Calculated properties

ordered Mg0.5Hg0.5Br2 (P-4m2, #115) by PBE+D3(BJ) -> cell volume per atom 32.2 A^3/atom
ordered Sn0.5Ge0.5C7 (P-4m2, #115) by LDA -> cell volume per atom 7.3 A^3/atom
Fe3Co3PtNi5 (Pm), +2.4% uniaxial strain along [001] by PBEsol -> cell volume per atom 11.1 A^3/atom
ordered GaAs0.4Sb0.6 (R3m, #160), (0001) plane strained biaxially by -2% by PBEsol -> cell volume per atom 25.4 A^3/atom